1. Cr diffusion along the Σ9 (221)[1-10] symmetric tilt grain boundary in fcc Au: r2SCAN meta-GGA (remark: this method missed its lab check) energy barrier for migration along [1-10] of the pair formed by Cr on an Au site and an Au vacancy 0.58 eV, energy barrier for migration along [11-4] of the pair formed by Cr on an Au site and an Au vacancy 0.60 eV